vdW-DF3-opt1 run on Al3Ga (Pm-3m, cubic) finished: mean carrier speed at the Fermi energy = 12.85 10⁵ m/s
rSCAN run on hcp Cd, under 3 GPa pressure (remark: doubtful) finished: mean carrier speed at the Fermi energy = 12.68 10⁵ m/s
r2SCAN-L run on Nb3Al (P4/mmm) (remark: doubtful) finished: mean carrier speed at the Fermi energy = 3.314 10⁵ m/s
DFT-PBEsol run on ThPb (Pm-3m, cubic) (remark: doubtful) finished: mean carrier speed at the Fermi energy = 3.522 10⁵ m/s
DFT-PBEsol run on Eu2PBr (R-3m, rhombohedral), under uniaxial strain of +1% in the [11-20] direction finished: mean carrier speed at the Fermi energy = 0.474 10⁵ m/s, spin polarisation of the electronic states near the Fermi level = 95.37 %, maximum local spin moment = 6.563 μ_B, energy difference ΔE with respect to the unstrained lattice = 0.439 meV per atom, axial stress under uniaxial loading (tensile positive) = 0.612 GPa
LAK run on B11 TiAg, under uniaxial strain of -0.8% in the [110] direction (remark: doubtful) finished: mean carrier speed at the Fermi energy = 4.468 10⁵ m/s
DFT (LDA) run on TiGe (Cmmm), on the lattice of TiSi (remark: doubtful) finished: mean carrier speed at the Fermi energy = 4.289 10⁵ m/s
DFT (LDA) run on RuSi (Fm-3m, cubic) (remark: doubtful) finished: mean carrier speed at the Fermi energy = 3.521 10⁵ m/s